Calculations on the gas-phase electron-impact dissociative ionization Ti(SiH3)4 + e⁻ → Ti(SiH3)3⁺ (rearranged) + SiH3 + 2e⁻ with r²SCAN-D4//ωB97X-D3(BJ) (remark: not checked against measurements) yield a thermochemical threshold energy at 0 K of 7.36 eV.
Calculations on the gas-phase dissociative ionization e⁻ + NiCl → Ni⁺ + Cl + 2 e⁻ with ωB97M-V//ωB97X-D3(BJ) (remark: not checked against measurements; the double hybrid and the other functionals disagree; an electronic state is unsure) yield a thermochemical threshold energy at 0 K of 11.50 eV.